Computed values

Compound  Space group  System  Functional  Remark  Result
titanium mononitride  Fm-3m  dissolved Mo, element-rich limits at μ<sub>i</sub> = μ<sub>i</sub>(pure element) or where a vacancy formation energy reaches zero, other compounds neglected  r2SCAN  not checked against measurements  activation energy for interstitial diffusion at equilibrium under Ti-rich conditions, referenced to the most stable site 9.65 eV; activation energy for interstitial diffusion at equilibrium under N-rich conditions, referenced to the most stable site 11.86 eV
near-interface Si dangling bond with two Si and one Ge back-bonds at SiO<sub>2</sub> on Si-strained Si<sub>0.5</sub>Ge<sub>0.5</sub>(001)  -  0.8 Å into the Si0.5Ge0.5 from interface 2, total charge 0, reaction: Si• + H2 → Si-H + H  r2SCAN + harmonic transition-state theory  one path at one site in one model; the released atom ends up bonded, not free; only H's modes are counted; no tunnelling; the same calculation in HSE06 missed its lab check  forward H/D kinetic isotope effect at 125 °C 4.3; forward H/D kinetic isotope effect at 400 °C 2.7
a free-standing (001) film of 4 cation layers cut from θ (C2/m) Al2O3  -  indexed on a 11.8 × 2.9 × 5.6 Å cell, bare  r2SCAN+rVV10  not checked against measurements; it may have no barrier to the lower form; only metastable  specific surface energy (mean of both faces) 2.74 J/m²; energy relative to the bulk α (corundum, R-3c) phase 806.6 meV per cation; relative energy (vs. this slab's lowest-energy structure found) 230 meV per cation; absolute electrostatic potential energy difference between the vacuum regions on either side of the slab 0.00 eV
(-111) face of bare monoclinic HfO<sub>2</sub>  -  ordered monolayer of the sulfonic acid C12H26O3S (R-SO3H → RSO3* + H*, R = dodecyl, H* on a surface anion), packing density 4.58 molecules/nm², 2 per supercell  r2SCAN+rVV10 on rev-vdW-DF2 geometries  not checked against measurements  SAM formation energy per molecule vs the unfunctionalized surface and gas-phase precursor (negative if exothermic) -3.52 eV
non-crystalline In–Ga–Zn oxide with [In]:[Ga]:[Zn] = 1:3:6  -  O atom (neighbours Ga at 1.87 Å (which has 4 O), Zn at 1.97 Å (4 O), Zn at 1.97 Å (4 O), Zn at 2.25 Å (5 O)), quenched sample no. 2, free of defects  HSE06 ΔSCF on r2SCAN geometries  not checked against measurements; a learned potential made the glass  oxygen 1s core-level binding energy minus its mean value in the film without defects -0.25 eV
gas-phase reaction Pt(CO)3(py) → Pt(CO)2(py) + CO  -  py: pyridine  a collision-limit estimate on ωB97M-V//PBE0-D3(BJ)  not checked against measurements; at the collision or kT/h limit  upper bound on log10(k∞/s⁻¹) at 400 °C 13.1
a-Al<sub>2</sub>O<sub>3</sub>/1L-MoS<sub>2</sub> heterostructure  -  Al atom (bonded to 4 O at 1.70 to 1.81 Å; 2.0 Å into the amorphous Al2O3 from the interface) in a stack  HSE06 on HSE06+D3(BJ) geometries  one small model of the interface  ground-state Al partial charge from intrinsic atomic orbitals 1.33 e
organosilicate glass (SiCOH) with one methyl group to three Si (modelled as Si30C10O55H30)  -  reaction Si-CH3 + H2O → Si-OH + CH4 of one molecule with one Si-CH3 bond, at one 1.83 Å bond picked as typical, with the attacked Si bonded to O at 1.61, O at 1.62, O at 1.64 and C at 1.83 Å, and the leaving C to 3 H and 1 Si at angles of 110°, 111° and 112° to the bond, in the product  r2SCAN+rVV10  the glass is a bond-switching model  Bader atomic charge Q of the attacked silicon centre 3.26 e; net Bader charge on the reacting molecule's O -1.45 e
orthorhombic yttrium trifluoride  Pnma  Ge<sub>Y</sub> defect  HSE06  this method missed its lab check  q<sub>max</sub> (stable charge states) 1 e
superlattice built from repeated rutile TiO<sub>2</sub>/HfO<sub>2</sub> (100) bilayers  -  2 and 1 cation planes in turn, stress-free, space group Pnn2, the ideal rutile cell's axes, single domain at 0 K and fixed strain  r2SCAN+rVV10 with PBEsol's Born charges and ε∞  this method missed its lab check; the rutile cell can't hold a distortion that may lower it; the cell is polar, so this may be a frozen ferroelectric's response; undoped rutile TiO2 comes out much too soft  out-of-plane ε<sub>r</sub> between E = ±1 MV/cm 50.7; induced dipole moment per unit volume perpendicular to the layers at 1 MV/cm 4.40 μC cm⁻²; stored energy density at an out-of-plane field of 1 MV/cm 2.18 J/cm³
amorphous InGaZnO4 with 6.9 OH per nm²  -  reaction O-H* + Ru(EtCp)2 → O-Ru(EtCp)* + EtCpH (Ru(EtCp)2 = bis(ethylcyclopentadienyl)ruthenium) at a full inhibitor layer of (dimethylamino)trimethylsilane (bound by SiMe3(NMe2) + H* → SiC3H9* + C2H7N; 3.4 per nm²), 1.16 nm² cell, gas at 10 Pa  transition-state theory on rev-vdW-DF2//r2SCAN+rVV10  not checked against measurements; from a constrained structure, not a true saddle; one patch of a glass that a learned potential made; the slab has a lower form; with estimated vibrations  log10 of the reactive uptake coefficient at 250 °C -49.8
gas-phase reaction BH → B + H  -  -  r2SCAN-D4//PBE0-D3(BJ)  not checked against measurements; the program warned about an electronic state  BDE at 298 K 332.6 kJ/mol